MnSnO4 (No. 14) was studied in r2SCAN+rVV10, where its V/N equals 10.5 Å³/atom. Ti5S8 (No. 164) was studied in DFT (r2SCAN), where its V/N equals 18.3 Å³/atom.